[BEEF-vdW] GdYO2F2 (C2/m) (remark: doubtful: it includes the strain energy of another functional's geometry): mixing energy relative to GdOF and YOF in the R-3m structure = 2.118 meV atom⁻¹